First-principles data

According to ωB97M-V//ωB97X-D3(BJ), the gas-phase dissociation ZrCl3(acac) → ZrCl3 + acac (acac: acetylacetonato) (remark: not checked against measurements) has a bond dissociation energy (BDE) at 0 K of 5.14 eV.

At the B2GP-PLYP-D3(BJ)//ωB97X-D3(BJ) level, the gas-phase dissociation NiOI → NiO + I (remark: not checked against measurements; spin-contaminated) shows a bond dissociation energy (BDE) at 0 K of 2.57 eV.

According to B2GP-PLYP-D3(BJ)//ωB97X-D3(BJ), the gas-phase dissociation ZrCl4(NCMe) → ZrCl4 + MeCN (NCMe: acetonitrile) (remark: not checked against measurements) has a bond dissociation energy (BDE) at 0 K of 0.78 eV.

At the B2GP-PLYP-D3(BJ)//ωB97X-D3(BJ) level, the gas-phase dissociation BCl2(OPh) → BCl(OPh) + Cl (remark: not checked against measurements) shows a bond dissociation energy (BDE) at 0 K of 5.08 eV.

According to PBE0-D3(BJ)//ωB97X-D3(BJ), the gas-phase dissociation SnMe3(SMe) → SnMe2(SMe) + CH3 (remark: not checked against measurements) has a bond dissociation energy (BDE) at 0 K of 2.78 eV.

At the PBE0-D3(BJ)//ωB97X-D3(BJ) level, the gas-phase dissociation Sn(vinyl)3 → Sn(vinyl)2 + C2H3 (remark: not checked against measurements) shows a bond dissociation energy (BDE) at 0 K of 1.85 eV.

At the r2SCAN-D4//ωB97X-D3(BJ) level, HfH2Cl → HfHCl + H (gas phase) (remark: not checked against measurements) shows a bond dissociation energy (BDE) at 0 K of 3.21 eV.

According to r2SCAN-D4//ωB97X-D3(BJ), the gas-phase dissociation TiMeF3 → TiF3 + CH3 (remark: not checked against measurements) has a bond dissociation energy (BDE) at 0 K of 2.53 eV.

According to CCSD(T)//ωB97X-D3(BJ), the splitting of CrBr(g) into atomic chromium and atomic bromine (remark: not checked against measurements; includes a large, rough spin-orbit shift) has a bond dissociation energy (BDE) at 0 K of 3.31 eV.

At the B2GP-PLYP-D3(BJ)//ωB97X-D3(BJ) level, the gas-phase dissociation Ir(iPr-amd) → Ir + iPr-amd (iPr-amd: N,N'-diisopropylacetamidinato) (remark: not checked against measurements; includes a large, rough spin-orbit shift) shows a bond dissociation energy (BDE) at 0 K of 3.49 eV.

According to B2GP-PLYP-D3(BJ)//ωB97X-D3(BJ), the gas-phase dissociation ZrCl3(Me-amd) → ZrCl3 + Me-amd (Me-amd: N,N'-dimethylacetamidinato) (remark: not checked against measurements) has a bond dissociation energy (BDE) at 0 K of 5.01 eV.

At the ωB97M-V//ωB97X-D3(BJ) level, the gas-phase dissociation P(tBu)Cl2 → PCl2 + tBu (remark: not checked against measurements) shows a bond dissociation energy (BDE) at 0 K of 2.79 eV.

According to PBE0-D3(BJ)//ωB97X-D3(BJ), CCl2I2 → CClI2 + Cl (gas phase) (remark: not checked against measurements) has a bond dissociation energy (BDE) at 0 K of 2.73 eV.

At the r2SCAN-D4//ωB97X-D3(BJ) level, the gas-phase dissociation Ir(hfac)(CO) → Ir(hfac) + CO (hfac: hexafluoroacetylacetonato) (remark: not checked against measurements) shows a bond dissociation energy (BDE) at 0 K of 3.29 eV.

At the ωB97M-V//ωB97X-D3(BJ) level, the gas-phase dissociation ZrCpBr2 → ZrCpBr + Br (remark: not checked against measurements) shows a bond dissociation energy (BDE) at 0 K of 4.42 eV.

According to r2SCAN-D4//ωB97X-D3(BJ), PbF3 → PbF2 + F (gas phase) (remark: not checked against measurements) has a bond dissociation energy (BDE) at 0 K of 1.72 eV.

At the CCSD(T)//ωB97X-D3(BJ) level, the gas-phase dissociation TeHCl → TeCl + H (remark: not checked against measurements) shows a bond dissociation energy (BDE) at 0 K of 2.58 eV.

According to B2GP-PLYP-D3(BJ)//ωB97X-D3(BJ), PtF6 → PtF5 + F (gas phase) (remark: not checked against measurements) has a bond dissociation energy (BDE) at 0 K of 2.23 eV.

At the PBE0-D3(BJ)//ωB97X-D3(BJ) level, H2SO4(g) dissociating to SO2(OH)(g) and OH(g) (parent molecule: sulfuric acid) (remark: not checked against measurements) shows a bond dissociation energy (BDE) at 0 K of 3.74 eV.

According to r2SCAN-D4//ωB97X-D3(BJ), the gas-phase dissociation La(OMe)2 → La(OMe) + OCH3 (remark: not checked against measurements) has a bond dissociation energy (BDE) at 0 K of 4.50 eV.

At the PBE0-D3(BJ)//ωB97X-D3(BJ) level, the gas-phase dissociation ZnCl(StBu) → ZnCl + StBu (remark: not checked against measurements) shows a bond dissociation energy (BDE) at 0 K of 3.32 eV.

At the ωB97M-V//ωB97X-D3(BJ) level, WO2Br2 → WO2Br + Br (gas phase) (remark: not checked against measurements) shows a bond dissociation energy (BDE) at 0 K of 3.82 eV.

At the CCSD(T)//ωB97X-D3(BJ) level, the gas-phase dissociation AlMe(OtBu) → Al(OtBu) + CH3 (remark: not checked against measurements) shows a bond dissociation energy (BDE) at 0 K of 1.32 eV.

According to ωB97M-V//ωB97X-D3(BJ), the unimolecular gas-phase decomposition of Fe(CO) to Fe + CO (remark: not checked against measurements; a ground state's spin is unsure; the neutral has a lower form) has a bond dissociation energy (BDE) at 0 K of -0.10 eV.

According to B2GP-PLYP-D3(BJ)//ωB97X-D3(BJ), the gas-phase dissociation InMe2I → InMeI + CH3 (remark: not checked against measurements) has a bond dissociation energy (BDE) at 0 K of 2.54 eV.

According to r2SCAN-D4//ωB97X-D3(BJ), GeF2(NH2) → GeF(NH2) + F (gas phase) (remark: not checked against measurements) has a bond dissociation energy (BDE) at 0 K of 3.32 eV.

At the CCSD(T)//ωB97X-D3(BJ) level, Ca(O2CH)2(g) dissociating to Ca(O2CH)(g) and O2CH(g) (remark: not checked against measurements) shows a bond dissociation energy (BDE) at 0 K of 5.97 eV.

At the CCSD(T)//ωB97X-D3(BJ) level, the gas-phase dissociation GaMe(SMe) → GaMe + SMe (remark: not checked against measurements) shows a bond dissociation energy (BDE) at 0 K of 1.79 eV.

At the r2SCAN-D4//ωB97X-D3(BJ) level, the gas-phase dissociation Hf(NMe2)3(OMe) → Hf(NMe2)2(OMe) + NMe2 (remark: not checked against measurements) shows a bond dissociation energy (BDE) at 0 K of 3.81 eV.

According to PBE0-D3(BJ)//ωB97X-D3(BJ), Si(O)H → SiO + H (gas phase) (remark: not checked against measurements) has a bond dissociation energy (BDE) at 0 K of 1.05 eV.

According to PBE0-D3(BJ)//ωB97X-D3(BJ), the gas-phase dissociation 2-C5F8 → C2F5 + CF3CC (parent molecule: octafluoro-2-pentyne) (remark: not checked against measurements) has a bond dissociation energy (BDE) at 0 K of 5.15 eV.

At the B2GP-PLYP-D3(BJ)//ωB97X-D3(BJ) level, the gas-phase dissociation BHMe2 → BHMe + CH3 (remark: not checked against measurements) shows a bond dissociation energy (BDE) at 0 K of 4.36 eV.